First-principles data

With r²SCAN+U, we obtain for In3VO6 in R-3 a lowest optic-mode frequency ω_opt,min of 91 cm^-1. Calculations on a (102)-oriented Y₄Ni₃Al₁₆ surface in P4/mmm, No. 123 (no spin) with r²SCAN yield a surface energy of 1.43 J m⁻².